First-principles data

- Mg₃Ni₈U [R3m]: DFT-r2SCAN (remark: the magnetic order is undecided) net spin moment 0.0 μ_B/atom
- MoTi [Cmmm]: DFT-r2SCAN net spin moment 0.0 μ_B/atom